Simulation summary

A (110) thin film of InP (≈8-Å-thick layer) was studied in HSE06@PBE, where its calculated band-gap energy equals 1.9 eV.
orthorhombic AuCoFe2 (Pmmm, No. 47) was studied in PBE, where its calculated band-gap energy equals 0.0 eV.